DFT results

Compound; Space group; Case; Functional; Remark; Workfunction [eV]
Zr4GaSi; -; thin (101)-oriented layer, thickness t ≈ 8 Å (ordered-cell indices), Sn substitution at the outermost Ga sites; DFT-PBEsol; -; 3.58
CoNi2Al2; -; thin (001)-oriented layer, thickness t ≈ 7 Å (ordered-cell indices), Pt substitution at the outermost Ni sites; BLYP; -; 5.09
(100)-oriented tetragonal Sr2Pd2Ag surface; P4/mbm; 11.1 Å slab; WC; -; 1.66
ordered Hf0.75Ti0.25P; -; thin (11-20)-oriented layer, ~7 Å thick, outermost P replaced by Sb; DFT-r2SCAN; -; 4.28
Hf2IrSi2; P4/mbm; (100) surface, 12.4 Å film; DFT-r2SCAN; -; 3.92
Mg5Pd4Ni; P4/mmm; (110) surface, 8.5 Å film; HISS; -; 3.94
(010)-oriented orthorhombic HfNb11 surface; Cmmm; 7.0 Å slab; DFT-PBEsol; -; 4.72
(010)-oriented monoclinic Sc6SiSe3S2 surface; C2/m; 11.2 Å slab; DFT-PBEsol; -; 3.10
(110)-oriented tetragonal Ta5Mo4Co surface; P4/mmm; 4.5 Å slab; DFT-r2SCAN; -; 4.58
(101)-oriented tetragonal Mg2Y3Sc surface; P4/mmm; 13.9 Å slab; v2-sregTM; doubtful: the cells may differ in a second way, such as a distortion that only some of them made, so their differences needn't come from the stated change; 3.34
(110)-oriented cubic MnFe2Ge surface; Fm-3m; 6.0 Å slab; DFT-PBEsol; doubtful; 4.74
(110)-oriented tetragonal Ta4CoAl surface; P4/mcc; 8.8 Å slab; DFT-r2SCAN; -; 3.97
(100)-oriented tetragonal BaZn2Sb2 surface; P4/nmm; 7.6 Å slab; BEEF-vdW; -; 3.81
(100)-oriented tetragonal YRh2Sn surface; I4/mmm; 6.7 Å slab; DFT-r2SCAN; -; 3.67
(110)-oriented monoclinic Pd2NiTe4 surface; C2/m; 7.6 Å slab; DFT-PBEsol; -; 4.71
(11-20)-oriented Hf2CSe MAX phase surface; -; 8.5 Å slab; HSEsol; -; 3.79
AuTlS2; P4/mbm; (100) surface, 11.1 Å film; DFT-PBEsol; -; 5.02
YMnSiN; -; thin (100)-oriented layer, thickness t ≈ 7 Å (ordered-cell indices); DFT-HSE06; doubtful; 3.63
(100)-oriented orthorhombic Ag4Al3 surface; Immm; 4.6 Å slab; v2-sregTM; -; 4.41
(101)-oriented tetragonal Ti2TaCo3 surface; P4/mmm; 5.5 Å slab; r²SCAN+rVV10; -; 3.90
AgCu3Al2; P3m1; (11-20) surface, 4.1 Å film; DFT-PBEsol; -; 4.55
ZrIrP; Pnma; (100) surface, 16.2 Å film; GAM; -; 4.37
(010)-oriented orthorhombic Zr5TiZn6 surface; Cmmm; 20.7 Å slab; r²SCAN+rVV10; -; 4.03
(010)-oriented orthorhombic CaCuIn2 surface; Cmcm; 5.3 Å slab; DFT-r2SCAN; doubtful; 3.11
(100)-oriented tetragonal In2BP3 surface; I-4m2; 7.5 Å slab; DFT-PBEsol; -; 4.68
(0001)-oriented trigonal Co2Ga2Sn surface; P-3m1; 4.9 Å slab; DFT-PBEsol; -; 4.85
(100)-oriented monoclinic TiWO3 surface; C2/m; 15.6 Å slab; SCAN+rVV10; -; 4.18
(001)-oriented tetragonal Pt4NiCu4 surface; I4/mmm; 3.7 Å slab; DFT-HSE06; -; 5.09
(010)-oriented monoclinic CaMg5Sn6 surface; C2/m; 7.2 Å slab; DFT-r2SCAN; -; 4.01
(100)-oriented tetragonal La4InTe3 surface; I4/mmm; 6.4 Å slab; BLYP; -; 2.64
Ca2YZn3; P4/mmm; (110) surface, 7.6 Å film; r²SCAN+SOC; -; 3.30
Fe6Co; -; thin (11-20)-oriented layer, ~10 Å thick ({321} of the parent cubic lattice), outermost Fe replaced by Mn; DFT-PBEsol; -; 4.39